DFT results

cubic Ga3AlN4 in P-43m, cubic
functional: PBE
atomic volume: 11.8 A^3/atom

cubic Rb2MnHgF6 in Fm-3m, cubic
functional: PBEsol
crystal density: 5.361 g/cc
mean NN distance: 2.263 angstrom
lattice constant a: 8.749 angstrom
Mn-site bond length averaged over the 6 nearest neighbours: 2.010 angstrom

Bi4O4Cl3Br in Amm2, -1.5% biaxial strain in the (001) plane
functional: PBE+D3(BJ)
remark: doubtful
harmonic average of the effective mass of holes over crystal directions: 1.045 mₑ

monoclinic ScGaN2 in C2/m, monoclinic
functional: LDA
atomic volume: 10.1 A^3/atom

monoclinic Sc3BAlN5 in Cm, monoclinic
functional: PBEsol
remark: doubtful
total (electronic + ionic) dielectric constant: 38.1

orthorhombic HfTaNb2C4 in Cmmm, orthorhombic
functional: r2SCAN
lattice constant a: 6.382 angstrom
b: 9.030 angstrom
lattice parameter c: 3.187 angstrom
crystal density: 10.73 g/cc
mean NN distance: 2.243 angstrom
shortest bond length from Nb to its first coordination sphere: 2.255 angstrom

tetragonal YPb2Mn3O8 in P4/mmm, tetragonal
functional: PBE+U
lattice constant a: 3.906 angstrom
lattice parameter c: 11.88 angstrom

trigonal Sn2GeSiO8 in P3m1, trigonal
functional: PBE
computed bandgap: 1.67 eV

trigonal ZrMoCN in P3m1, trigonal, +1.12% shear strain between [11-20] and [1-100]
functional: PBE
mean NN distance: 2.231 angstrom
shortest bond length from N to its first coordination sphere: 2.237 angstrom
longest center-to-vertex distance in the N coordination polyhedron: 2.322 angstrom

Hf2TaS5Se in Cm
functional: PBE+D3(BJ)
atomic volume: 20.8 A^3/atom

Sc2Ga2AlN5 in C2/m, on the lattice of Sc2In2AlN5
functional: r2SCAN
computed bandgap: 1.65 eV

TaNb2C3 in Immm, on the lattice of TaNb2N3
functional: r2SCAN
average DOS within approximately ±0.2 eV of the Fermi level: 0.303 states/eV per atom

tetragonal NiSi2 in I4/mmm, tetragonal
functional: PBE
DOS at the Fermi level: 0.555 states/eV per atom
mean magnitude of the group velocity on the Fermi surface: 6.328 10⁵ m/s
relative energy (fluorite-type polymorph taken as zero): 365.1 meV per atom

rhombohedral GaAlNP in R3m, rhombohedral, at 10 GPa
functional: PBEsol+D3(BJ)
remark: without LO-TO splitting
ω_max(Γ): 584 1/cm

tetragonal Sc3InN4 in P4/mmm, tetragonal, -1% uniaxial strain along [100]
functional: PET-MAD-S 1.6 (machine-learned potential)
elastic strain energy: 1.331 meV per atom
uniaxial stress (tension positive): -3.690 GPa

layered Li2MnO3 in C2/m, +0.8% uniaxial strain along [010]
functional: LDA
longest center-to-vertex distance in the O coordination polyhedron: 2.102 angstrom
average transverse strain: -0.159 %

tetragonal K2PbSnF6 in P4/mmm, tetragonal
functional: MS2
remark: doubtful: it includes the strain energy of another functional's geometry
formation energy from the elements: -2.27 eV/atom

orthorhombic HfZrN in Cmmm, orthorhombic, -3.6% biaxial strain in the (100) plane
functional: SevenNet-l3i5 (machine-learned potential)
elastic strain energy: 41.75 meV per atom
mean in-plane stress σ_∥ (positive = tensile): -12.02 GPa

rhombohedral Sn3Ge3N8 in R3, rhombohedral
functional: PET-OMat-S+D3(BJ) (machine-learned potential)
formation energy from the elements: 0.05 eV/atom

rhombohedral PbHgSe2 in R3m, rhombohedral, on the lattice of PbHgTe2
functional: r2SCAN+D3(BJ)
remark: doubtful: the gap is so narrow that the bands may be inverted
harmonic average of the effective mass of holes over crystal directions: 0.866 mₑ

orthorhombic TlInAsCl in Fmmm, orthorhombic
functional: PET-OMat-S (machine-learned potential)
atomic volume: 29.6 A^3/atom

MoW3Se6Te2, 2D slab, -1% uniaxial strain in its plane, at right angles to a shortest lattice vector
functional: HSE06@PBE
computed bandgap: 1.82 eV

orthorhombic CdZn3STe3 in Pmm2, orthorhombic
functional: Stillinger-Weber (force field)
remark: without LO-TO splitting
ω_max(Γ): 407 1/cm

trigonal W2S3Se in P-3m1, trigonal
functional: rev-vdW-DF2
crystal density: 8.050 g/cc
mean NN distance: 2.439 angstrom
lattice constant a: 3.203 angstrom
lattice parameter c: 25.20 angstrom